| compound | symmetry | system | theory | remark | result |
|---|---|---|---|---|---|
| silicon monotelluride | Cmc21 | two-dimensional crystal, 1 monolayer | optPBE-vdW | - | heat of formation 0.09 eV per atom |
| Ra2YOsO6 | Fm-3m | - | MS0 | not the ground state | calculated max. energy gap near EF 0.370 eV; calculated HOMO-LUMO gap 0.370 eV |
| Fe5Si3 | P63/mcm | Au(Si), 1 of 12 replaced | DFT-LDA | doubtful: it includes the strain energy of another functional's geometry | substitution energy 3.80 eV |
| MgIrP | P21/c | - | PET-MAD-S 1.6 (machine-learned potential) | - | heat of formation -0.70 eV per atom |